DFT results

| compound | symmetry | functional | remark | theoretical band-gap energy [eV] |
|---|---|---|---|---|
| monoclinic FeRuSr2Se6 | C2/m | DFT (r2SCAN) | not the ground state | 0.0 |
| cubic KNiCl3 (potassium nickel trichloride) | Pm-3m | HSE03 | not the ground state; doubtful | 0.0 |